Calculated properties

Within GGA-PBEsol, a substitutional Sb impurity at the Sn site in rhombohedral Sn2RbKO3 [R-3m, #166] (1 of 8 replaced) is found to have an energy of substitution of 1.28 eV.